| formula | case | functional | remark | relative change in interlayer spacing from the bulk value for cation layers 1 and 2 (layer 1 at the surface, mean of the two faces) [%] | relative change in interlayer spacing from the bulk value for cation layers 2 and 3 (layer 1 at the surface, mean of the two faces) [%] | relative change in interlayer spacing from the bulk value for cation layers 3 and 4 (layer 1 at the surface, mean of the two faces) [%] | relative change in interlayer spacing from the bulk value for cation layers 4 and 5 (layer 1 at the surface, mean of the two faces) [%] |
|---|---|---|---|---|---|---|---|
| free-standing (110) slab of monoclinic (P21/c) Hf<sub>0.5</sub>Zr<sub>0.5</sub>O<sub>2</sub> with 8 cation layers | alternating Hf and Zr planes, +3% biaxial strain, clean surfaces | r²SCAN+rVV10 | this method missed its lab check | -19.0 | 8.5 | -6.5 | 3.7 |